crystal, space group, method, electron band mass [m_0]
Ga4AlAs5, I-4, PBEsol, 0.04